Computed values

The (001) surface of AgCuSn in I4/mmm (thickness t = 18.9 Å) was studied in LDA, where its electronic DOS in a window of about ±0.2 eV centered on the Fermi energy equals 0.321 states/eV per atom.
Within PBEsol, HfTa2Si6 in C222 is found to have an electronic DOS in a window of about ±0.2 eV centered on the Fermi energy of 0.211 states/eV per atom.
TiNbC2 in R-3m was studied in PBE, where its electronic DOS in a window of about ±0.2 eV centered on the Fermi energy equals 0.325 states/eV per atom and its average Fermi velocity equals 6.031 10⁵ m/s.
The (100) surface of AgCu2Sn in Pmmn (thickness t = 8.8 Å) was studied in PW91 (remark: doubtful), where its electronic DOS in a window of about ±0.2 eV centered on the Fermi energy equals 0.253 states/eV per atom.
A (100)-oriented slab of Lu2Pd2In (~8 Å thick, indexed on the ordered crystal's axes, outermost Lu replaced by Hf) was studied in LDA (remark: doubtful), where its electronic DOS in a window of about ±0.2 eV centered on the Fermi energy equals 0.850 states/eV per atom.
Within AM05, the (100) surface of LaNi2Ge2 in I4/mmm (thickness t = 8.3 Å) is found to have an electronic DOS in a window of about ±0.2 eV centered on the Fermi energy of 0.670 states/eV per atom.
β-ZrSi in Cmcm was studied in PBEsol, where its electronic DOS in a window of about ±0.2 eV centered on the Fermi energy equals 0.271 states/eV per atom and its average Fermi velocity equals 4.778 10⁵ m/s.
Within optB86b-vdW, Pt2Mo-type VNi2 in Immm is found to have an electronic DOS in a window of about ±0.2 eV centered on the Fermi energy of 0.851 states/eV per atom and an average Fermi velocity of 3.537 10⁵ m/s.
Within LDA, the (110) surface of HfZrC2 in P4/mmm (thickness t = 7.0 Å) (remark: doubtful: the k-mesh, or the interpolation on it, may be too coarse) is found to have an electronic DOS in a window of about ±0.2 eV centered on the Fermi energy of 0.192 states/eV per atom.
Within PBEsol, the (100) surface of LiYAlSi2 in Imm2 (thickness t = 6.0 Å) is found to have an electronic DOS in a window of about ±0.2 eV centered on the Fermi energy of 0.534 states/eV per atom.
The (100) surface of Zr3Ta2C5 in R-3m (thickness t = 11.2 Å) was studied in PBEsol, where its electronic DOS in a window of about ±0.2 eV centered on the Fermi energy equals 0.475 states/eV per atom.
Within PBE, the (11-20) surface of CrNbC2 in P-6m2 (thickness t = 8.7 Å) (remark: doubtful) is found to have an electronic DOS in a window of about ±0.2 eV centered on the Fermi energy of 0.746 states/eV per atom.